DFT results

r2SCAN with spin–orbit coupling + Boltzmann transport with a constant relaxation time gives Cd3In (Pm-3m) (at the r2SCAN equilibrium geometry) (remark: the same calculation in r2SCAN missed its lab check on Hall coefficients for a constant mean free path; the lattice has imaginary phonons at 295 K in one or more functionals) an ordinary R_H at 295 K (low-field limit, negative if electron-like) of -0.728 ×10⁻¹⁰ m³/C.
r2SCAN + Boltzmann transport with a constant relaxation time gives MgCu2-type Al2Sc (at the r2SCAN equilibrium geometry) (remark: this method missed its lab check on Hall coefficients for a constant mean free path) an ordinary R_H at 295 K (low-field limit, negative if electron-like) of 4.17 ×10⁻¹⁰ m³/C.
HSE06 + Boltzmann transport with a constant relaxation time predicts that SrMg2Pd (Cmcm) (r²SCAN geometry, a < c < b setting) (remark: the same calculation in r2SCAN missed its lab check on Hall coefficients for a constant mean free path; a component's sign depends on the scattering that is assumed; so anisotropic that a polycrystal's value can lie far from the mean) has a low-field ordinary Hall constant at 295 K for a field applied along the a direction (positive if hole-like) of -1.87 ×10⁻¹⁰ m³/C, an initial slope dρ_H/dB of the ordinary Hall resistivity for B ∥ b at 295 K (negative if electron-like) of 0.157 ×10⁻¹⁰ m³/C, an ordinary weak-field Hall coefficient at 295 K with the field along the c axis (negative for electron-like carriers) of 0.706 ×10⁻¹⁰ m³/C and a direction-averaged ordinary low-field Hall coefficient R_H at 295 K (negative for electrons) of -0.335 ×10⁻¹⁰ m³/C.
HSE06 + Boltzmann transport with a constant relaxation time predicts that LuAu2 (I4/mmm) (r2SCAN structure) (remark: the same calculation in r2SCAN missed its lab check on Hall coefficients for a constant mean free path) has a low-field ordinary Hall constant at 295 K for a field applied along the a direction (positive if hole-like) of -3.76 ×10⁻¹⁰ m³/C, an ordinary weak-field Hall coefficient at 295 K with the field along the c axis (negative for electron-like carriers) of 1.09 ×10⁻¹⁰ m³/C and a direction-averaged ordinary low-field Hall coefficient R_H at 295 K (negative for electrons) of -2.15 ×10⁻¹⁰ m³/C.